Simulation summary

When the second transition state for Ga–P bond cleavage in Ga(OH)₂(H₂O)-PH₂ (GaP cluster model) by H₃PO₄ in aqueous solution (3 further explicit waters, etchant at 1 mol/L, a path on which the metal first binds the new group; at this point: 2 H transfers) is calculated with B3LYP-D4/C-PCM, the Ga(central)–P(leaving) bond length is 2.343 Å and the modulus of the imaginary frequency ωi is 1119 1/cm.
We ran DFT (PBEsol) on the band of the antisymmetric Si-Cl stretch of Cl bonded to Si (2 modes per cell) at the reacting site after the step SiCl2(g) + Cl* → SiCl3* (at a surface Si atom) on Cl/Si(110) (1.3 nm² cell) (remark: not checked against measurements; the product may have lower forms) and found that its IR intensity per cell with the field normal to the surface is 0.1 km/mol.
When the gas-phase ion-pair formation e⁻ + Ti(NMe2)(OH)2 → Ti(NMe2)(OH)⁺ + OH⁻ + e⁻ is calculated with B2GP-PLYP-D3(BJ)//ωB97X-D3(BJ) (remark: not checked against measurements), the thermochemical threshold Eth(0 K) is 9.67 eV.
When zincblende Al₀.₇₅Sc₀.₂₅N with 12.5% In cation substitution (stress-free, one quasi-random Al30Sc12In6N48 cell) is calculated with DFT-LDA (remark: not checked against measurements), the a-axis length is 4.528 Å.
When the aqueous cleavage of the Si-O bond of Si(CH3)3-OSi(OH)3 (a cluster model of a silylated oxide or low-k film) by water (helped by HF) (3 further explicit waters, etchant at 1 mol/L, direct path with no adduct) is calculated with ωB97M-V/SMD//B3LYP-D4 (remark: this method missed its lab check), the ΔG of the reactant complex vs. separated reactants (25 °C) is 24.5 kJ mol⁻¹, the Gibbs energy of the transition state relative to the separated reactants (Si-O forms, Si-O breaks and H transfer, 25 °C) is 103.8 kJ/mol and the ΔG(separated reactants → product complex) at 25 °C is 39.3 kJ mol⁻¹.
We ran r2SCAN + transition-state theory with r2SCAN vibrations on Rh2Si in Pnma (0.2 at.% excess Si) (remark: this method missed its lab check on diffusion in compounds; a lower path may exist) and found that its activation energy for net-transport (non-tracer) diffusion of Si along the c axis at 300 °C is 1.39 eV, its log10 of the mass-transport (non-tracer) diffusion coefficient of Si along the c axis in cm²/s at 100 °C is -24.4, its log10 of the mass-transport (non-tracer) diffusion coefficient of Si along the c axis in cm²/s at 300 °C is -17.7, its log10 of the mass-transport (non-tracer) diffusion coefficient of Si along the c axis in cm²/s at 400 °C is -15.9, its frequency factor D0 for net transport of silicon along c, as distinct from tracer diffusion is 3e-06 cm²/s and its ΔV* for Si diffusion ∥ c (net transport, not tracer) is 0.84 atomic volumes.
When amorphous In-Si-Zn-O (In:Si:Zn = 3:1:2) is calculated with DD-RSH-CAM (Thomas-Fermi range) (remark: a learned potential made the glass; not checked against measurements; this method's gaps are too wide, to judge by measurements on In-Ga-Zn oxides; larger cells give narrower gaps), the calculated Eg including tail states is 4.30 eV.
We ran r2SCAN+rVV10 on the reaction AsH3(g) → AsH2* + H* (dissociative adsorption; AsH2 goes to the Al atom and H to the As atom) at two bonded surface atoms (bare Al and bare As) on clean AlAs(110) (1.36 nm² cell) (remark: not checked against measurements) and found that its pre-reaction adsorption energy, negative when bound is -0.82 eV, its reaction energy with the separated reactants as the zero of energy, to the product is -0.26 eV and its E(product, best site found) − E(separated reactants) is -0.82 eV.
When the gas-phase dissociative electron attachment e⁻ + BCl(NEt2) → BCl + NEt2⁻ is calculated with CCSD(T)//ωB97X-D3(BJ) (remark: not checked against measurements), the thermochemical threshold Eth(0 K) is 2.81 eV.
When the solution equilibrium C₂H₈O₇P₂ ⇄ C₂H₇O₇P₂⁻ + H⁺ (solvent: water) (ligand, in any protonation state: 1-hydroxyethane-1,1-diphosphonate) is calculated with ωB97M-V/SMD//B3LYP-D4 with 12 explicit outer waters plus a DLPNO-CCSD(T) correction found without them (remark: the method's mean absolute error on like measurements is 1.0 log units), the acid dissociation constant (pKa) at 25 °C is 2.4.
We ran PBEsol on HSE06 geometries on interstitial H (charge +1; 0.4 Å into the orthorhombic Hf0.5Zr0.5O2 from the interface; nearest its centre are H at 0.0 Å, O at 1.0 Å and O at 2.1 Å) in a stack of orthorhombic Hf0.5Zr0.5O2(100) on amorphous SiO2 (remark: atoms' shifts narrowly missed their lab check; one small model of the interface; the alloy is an ordered stand-in) and found that its defect-induced O 1s core-level binding-energy shift without final-state effects, for an individual atom 1.0 Å from the defect centre is 1.28 eV, its defect-induced O 1s core-level binding-energy shift without final-state effects, for an individual atom 2.1 Å from the defect centre is 0.37 eV, its defect-induced O 1s core-level binding-energy shift without final-state effects, for an individual atom 2.2 Å from the defect centre is 0.24 eV, its defect-induced O 1s core-level binding-energy shift without final-state effects, for an individual atom 2.3 Å from the defect centre is 0.29 eV, its defect-induced Zr 3d core-level binding-energy shift without final-state effects, for an individual atom 2.6 Å from the defect centre is 0.40 eV and its defect-induced Hf 4f core-level binding-energy shift without final-state effects, for an individual atom 2.7 Å from the defect centre is 0.24 eV.
When a copper-on-gallium substitution in monoclinic gallium oxide (on the Ga site with 6 O neighbours at a mean 2.00 Å, net spin 3 μB at charge +1 and 2 μB at charge 0) is calculated with HISS (remark: this method missed its lab check), the donor level (+1/0) above Ev is 0.79 eV and the donor level (+1/0) below Ec is 4.60 eV.
When the aqueous In(OH)F(H₂O)-NHIn(OH)₂(H₂O) + HCl reaction (In–N cleavage, InN cluster model) (3 further explicit waters, etchant at 1 mol/L, its parts already together, a path on which the metal first binds the new group) is calculated with ωB97M-V/SMD//B3LYP-D4 (remark: this method missed its lab check; the change with temperature is unreliable; the metal has fewer neighbors than in many solids, so may react far more easily than its film; the metal may hold too few waters; ωB97M-V's barriers on metals are below measured ones; forms with a further bridge, which can be much lower, were left out), the activation free energy at 80 °C (largest rise from the reactants or any earlier minimum) is 69.7 kJ mol⁻¹ and the lg(k/s⁻¹) per bond from Eyring theory at 80 °C and c(preassociated etchant) = 1 mol/L is 2.6.
When the aqueous reaction HF + [Si(OH)3(OAl(OH)3)]⁻ → Si(OH)4 + [AlF(OH)3]⁻ (undissociated molecules at 1 mol/L in pure water, no explicit solvent) is calculated with PBE0-D3(BJ)/SMD//B3LYP-D4 (remark: checked against only a few measurements; the continuum hydrates HF too weakly; continuum solvation is poor at so high a charge), the Gibbs free energy change for the reaction at 25 °C is -39.5 kJ mol⁻¹.
We ran rev-vdW-DF2 on Al(CH3)ClF adsorbed on Al/Rh-terminated RhAl(110) (remark: some starts fell apart, so it may be short-lived) and found that its ΔE_ZPE upon adsorption is 0.01 eV, its net Bader charge of the adsorbate is -0.14 e, its work function change upon adsorption at one adsorbate per 1.01 nm² is 0.11 eV and its wavenumber of the stiffest harmonic adsorbate mode is 3015 1/cm.
We ran r2SCAN+rVV10//rev-vdW-DF2 on the elementary step CH₃N* + * → CH₂N* + H* on θ-CuAl₂(001) with Al termination (remark: not checked against measurements) and found that its ΔE_rxn (species adsorbed separately) is 0.89 eV.
We ran CCSD(T)//ωB97X-D3(BJ) on the gas-phase ligand-exchange reaction ScBr₃ + Zn(C₂H₅)₂ → Sc(C₂H₅)Br₂ + Zn(C₂H₅)Br (remark: not checked against measurements) and found that its ΔHr(T = 298 K) is 23.8 kJ mol⁻¹.
We ran r2SCAN with semicore states on an O atom (bonded to 2 In and 1 Zn at 1.93 to 2.18 Å) in amorphous In-Zn oxide (In:Zn = 1:1) (defect-free, quenched sample 1) (remark: such values missed their lab check; a learned potential made the glass) and found that its C_Q(¹⁷O) is -5.80 MHz.
When perovskite SrHfO3 ((001) film at +3% biaxial strain, space group Pnma, pseudocubic axes a ≤ b) is calculated with DFT-LDA (remark: not checked against measurements), the unit-cell dimension a is 4.158 Å, the lattice parameter b is 4.158 Å, the unit cell parameter c is 3.965 Å, the V/Z is 68.55 Å³ and the mean metal–anion–metal bridging angle between octahedra is 156.9 °.
When wurtzite AlN doped with 16.7% In on the cation sites, with the dopants aligned in continuous columns along the c axis (stress-free, Al40In8N48 cell, single domain) is calculated with r2SCAN+rVV10 (remark: not checked against measurements), the stress-form piezoelectric constant (e33) is 1.44 C/m², the stress-form piezoelectric constant (e31) is -0.60 C/m², the stress-form piezoelectric constant (e15) is -0.35 C/m² and the effective piezoelectric stress coefficient e31,f of a clamped film is -1.03 C/m².
We ran LAK on r2SCAN geometries on an O atom (bonded to 3 In and 1 Zn; 3.10 Å from the defect) at an O vacancy (charge 0; the missing O was bonded to 2 In, 1 Ga and 1 Zn; nearest metals Zn at 1.5 Å, In at 1.9 Å, Ga at 2.5 Å, In at 2.6 Å and Zn at 3.1 Å) in amorphous In-Ga-Zn-O (In:Ga:Zn = 2:1:2) (remark: such values missed their lab check; a learned potential made the glass) and found that its C_Q(¹⁷O) is 2.34 MHz.
We ran r2SCAN+rVV10//rev-vdW-DF2 on the reaction O2* → 2 O* on Rh(111) precovered with 4.0 Cl per nm² (1.01 nm² cell) (remark: not checked against measurements; the slab's lower magnetic state isn't used) and found that its ΔE_rxn (species adsorbed separately) is -2.36 eV.
When Zr on Ru's site at the coherent twin boundary on (111) in Ru (ruthenium) in Fm-3m, No. 225 is calculated with RPBE on r2SCAN geometries (remark: not checked against measurements), the segregation energy at the site closest to the fault plane (negative = bound) is 0.248 eV and the minimum segregation energy among sites near the fault, negative if attractive is -0.089 eV.
We ran DFT (PBEsol) on wurtzite-type Al₀.₇₅Sc₀.₂₅N with lanthanum substituted on 8.33% of the cation sites ((0001) film at -3% biaxial strain, one quasi-random Al32Sc12La4N48 cell, lowest unconstrained path found for polarization reversal in 48 formula units) (remark: not checked against measurements) and found that its energy barrier for polarization reversal is 57.2 meV per formula unit.
We ran RPBE//r2SCAN+rVV10 on the reaction O-AlMe(OiPr)* + O → O-Al(OiPr)(CH2)* + OH (hydrogen abstraction by a radical; following O-H* + AlMe2(OiPr) → O-AlMe(OiPr)* + CH4; the grafted Al is bonded to one O and one OH of the surface) on hydroxylated α-cristobalite SiO₂(101) with 4.9 single silanols per nm² (1.63 nm² cell) (remark: not checked against measurements; a lower path may exist) and found that its ΔE‡ (from the adsorbed state) is 0.05 eV, its TS energy vs. separated reactants is -0.04 eV, its reverse activation energy from the adsorbed products is 0.23 eV and its energetic span of the reaction path, desorption included (largest rise from any state to a later one) is 0.06 eV.
We ran transition-state theory on r2SCAN+rVV10 on tetrakis(dimethylamido)hafnium adsorbed on a full inhibitor layer of CF3COOH (bound by CF3COOH + OH* → C2O2F3* + H2O; 4.2 per nm²), less one molecule per cell, on a-HfO₂ with an OH site density of 6.7 sites/nm² (1.19 nm² cell) (remark: not checked against measurements; one patch of a glass that a learned potential made; with estimated vibrations) and found that its Arrhenius activation energy of molecular desorption at 250 °C is 0.84 eV, its log10 A (s⁻¹), molecular desorption, 250 °C is 19.1, its log10[k_des,mol (s⁻¹)] at 150 °C is 9.1, its log10[k_des,mol (s⁻¹)] at 250 °C is 11.0 and its log10[k_des,mol (s⁻¹)] at 350 °C is 12.3.
When the gas-phase dissociation HfCl3(SMe) → HfCl3 + SMe is calculated with CCSD(T)//ωB97X-D3(BJ) (remark: not checked against measurements), the bond dissociation energy (BDE) at 0 K is 3.88 eV.
We ran rev-vdW-DF2 on r2SCAN+rVV10 geometries on the reaction Si-CH3 + HBr → Si-Br + CH4 of one molecule with one Si-CH3 bond in Si₂₇C₁₈O₄₅H₅₄ supercell representing low-k OSG (SiCOH) with 2 terminal methyls per 3 Si (at one 1.85 Å bond picked for a low product, with the attacked Si bonded to 3 O and 1 C, and the leaving C to 3 H and 1 Si at angles of 111°, 111° and 111° to the bond) (remark: the same calculation in r2SCAN+rVV10 missed its lab check on reaction energies; the glass is a bond-switching model) and found that its ΔE_rxn (vs. free molecule + empty glass, by-product removed to the gas phase, negative = favourable) is -1.04 eV.
We ran r2SCAN+rVV10 on TiCl₄ adsorbed at the hydroxylated (111) facet of bixbyite-structured Y₂O₃ bearing 3.1 bridging OH groups per nm² (coverage 0.52 per nm², reacted: split into TiCl3 (on O and Y) and Cl (on Y), 1 Ti-Cl bond opened) (remark: not checked against measurements; other products may be lower) and found that its reactive adsorption energy relative to the gas-phase molecule (negative = exothermic) is -5.02 eV.
We ran r2SCAN+rVV10 on a C atom (in C14H17Ru; bonded to H and 2 C, and to 2 Ru of the surface) of reacted Ru(EtCp)2 (split into C14H17Ru (on Al and Ru) and H (on Ru)) on bare RuAl(110) (coverage 1.00 per nm²) (remark: other products may be lower) and found that its r(C-H) is 1.21 Å, its C-C bond length (min) is 1.47 Å, its C-C bond length (max) is 1.50 Å, its shortest adsorbate–surface C–Ru distance is 2.13 Å, its longest C–Ru bond length to the surface is 2.33 Å and its z coordinate relative to the highest non-hydrogen atom of the slab without adsorbate is 1.8 Å.
When a layer of adsorbed COD on the Ir(211) slab (1.82 nm² cell, cod: 1,5-cyclooctadiene) is calculated with rev-vdW-DF2, the WF at 2.2 per nm² is 3.88 eV, the average Bader charge per adsorbate at a coverage of 2.2 nm⁻² is -0.22 e, the WF at 2.7 per nm² is 3.99 eV, the average Bader charge per adsorbate at a coverage of 2.7 nm⁻² is -0.17 e, the WF at 3.3 per nm² is 4.25 eV and the average Bader charge per adsorbate at a coverage of 3.3 nm⁻² is -0.13 e.
We ran r2SCAN+rVV10//rev-vdW-DF2 on the reaction 2 Ni(dmap)2(g) + 2 Si2Cl6(g) → Ni2Si(s) + 4 CH3N(CH3)CH2C(CH3)O(g) + 3 SiCl4(g) + 2 H2(g) (dmap: 1-dimethylamino-2-propoxide) (remark: this method missed its lab check, putting depositions too far uphill) and found that its electronic reaction energy ΔEr is 0.87 eV, its ΔG at 200 °C with each gas at 1 bar is -4.16 eV, its ΔG at 300 °C with each gas at 1 bar is -5.05 eV and its ΔG at 400 °C with each gas at 1 bar is -5.94 eV.